HSE predicts that Cs2ZnF4 (I4/mmm, #139) has a theoretical band gap of 6.8 eV.

HSE gives CGe2Si5 (I-42m, #121) a density of 3.508 g/cm³, a mean distance to the nearest neighbour of 2.107 Å, a lattice constant a of 5.216 Å, a lattice constant c of 10.36 Å and a mean distance from the C site to its 4 nearest neighbours of 1.948 Å.

PET-MAD-S 1.6 (machine-learned potential) gives Cr6S (P-31m, #162) a volume of 12 Å³ per atom.

r²SCAN predicts that ZnCd3SeTe3 (R3m, #160) has a density of 5.603 g/cm³, a mean distance to the nearest neighbour of 2.722 Å, a lattice constant a of 4.478 Å, a lattice constant c of 44.25 Å and a mean distance from the Zn site to its 4 nearest neighbours of 2.652 Å.

PET-MAD-S 1.6 (machine-learned potential) gives In7As2Sb5 (R3m) a formation energy of -0.3 eV per atom.

GGA-PBEsol predicts that Ti6RhNi (Pm-3, #200) has a bulk modulus of 152 GPa.

optB86b-vdW gives CaIn2SiGe (C2/m, #12) a density of states within about 0.2 eV of the Fermi level of 0.148 states/eV per atom.

SevenNet-0 (machine-learned potential) gives MgZnO2 (I41/amd, #141) a volume of 10 Å³ per atom.

r²SCAN predicts that Ta2TiWC2 (P3m1, #156) has a density of 12.94 g/cm³, a mean distance to the nearest neighbour of 2.149 Å, a lattice constant a of 3.071 Å, a lattice constant c of 9.703 Å and a mean distance from the Ti site to its 3 nearest neighbours of 2.138 Å.

GGA-PBEsol gives Na3NbSe4 (I-43m, #217) a Young's modulus (Hill average) of 9.54 GPa and a Poisson's ratio (Hill average) of 0.430.

MACE-MPA-0+D3(BJ) (machine-learned potential) gives InGa3AsBi3 (Amm2, #38) (+1% biaxial (001) strain at constant perpendicular cell length) (remark: without LO-TO splitting) a highest zone-center phonon frequency of 209 cm⁻¹.

HSE predicts that Ca2Au2SeTeF2 (P4mm, #99) (constrained to the Ca2Ag2SeTeF2 lattice) has a theoretical band gap of 1.0 eV.

SCAN gives LaYGaSn (Amm2, #38) (constrained to the LaYGaAl lattice) a theoretical band gap of 0.0 eV.

r2SCAN+SOC gives Na2InAlSe3S (P1, #1) a mean electron effective mass of 0.28 electron masses.

SevenNet-l3i5 (machine-learned potential) predicts that HfCuNiAl (F-43m, #216) has a formation energy of -0.5 eV per atom.

GGA-PBEsol gives fluorite-type SrCl2 (Fm-3m, #225) a lowest optical phonon at the zone centre (negative if imaginary) of 141.3 cm⁻¹, a mean lattice thermal conductivity at 300 K of 2.849 W/(m K) and a mean lattice thermal conductivity at 300 K with a single isotope of each element of 2.872 W/(m K). In the lab, it shows a thermal conductivity of 2.11 W/(m K) (ceramic, 300 K, hot-pressed, impure, corrected for 3 vol% TiO2 opacifier).

r2SCAN+D3(BJ)-ATM predicts that Sr2Al2O5 (C2/m, #12) has a formation energy of -3.2 eV per atom.

GGA-PBEsol predicts that Sc3HfN4 (Cmmm, #65) has a density of states within about 0.2 eV of the Fermi level of 0.142 states/eV per atom, a shear modulus (Hill average) of 179.2 GPa, a Young's modulus (Hill average) of 426.9 GPa, a Poisson's ratio (Hill average) of 0.192, a longitudinal speed of sound in a polycrystal of 8.272 km/s and a transverse speed of sound in a polycrystal of 5.109 km/s.

vdW-DF-C09 predicts that TiZrGe (I4/mmm, #139) has a density of states within about 0.2 eV of the Fermi level of 0.663 states/eV per atom.

MACE-MPA-0 (machine-learned potential) gives Ti3InN (Pm-3m, #221) (ε_[001] = +1.5%, uniaxial) a volume of 15 Å³ per atom.

SevenNet-l3i5 (machine-learned potential) gives ZnAlPO (Pca21, #29) a formation energy of -1.0 eV per atom.

LDA predicts that CuAgZnSiSe4 (I-4) has a theoretical band gap of 0.3 eV.

HSE06+D3 predicts that AgPCO (P21/m) has a theoretical smallest direct gap of 3.025 eV.

r²SCAN predicts that Ti2HfN3 (Immm, #71) has a density of states within about 0.2 eV of the Fermi level of 0.406 states/eV per atom, a Drude plasma energy (mean over directions) of 6.984 eV and a resistivity times mean free path, ρλ (mean over directions) of 7.276 10⁻¹⁶ Ω m².